With transition-state theory on optB88-vdW//r2SCAN+rVV10 (no better than guessing on published processes), we obtain for the initial uptake of bis(2,4-dimethylpentadienyl)ruthenium with no inhibitor on clean Ru(0001) vs. β-Si3N4(0001) (6.0 OH/nm², 6.0 NH/nm²) (at 10 Pa precursor) (remark: r2SCAN+rVV10 missed its lab check on sticking probabilities; first steps on ideal surfaces, not a film's selectivity; the slab has a lower form; this approach missed its lab check on selectivity; uptake on Ru(0001) may be too high; uptake on hydroxylated Si3N4 may be too low) a log10(rate on Ru(0001) / rate on hydroxylated Si3N4) at 150 °C of 6.7, a log10(rate on Ru(0001) / rate on hydroxylated Si3N4) at 250 °C of 5.2 and a log10(rate on Ru(0001) / rate on hydroxylated Si3N4) at 350 °C of 4.9.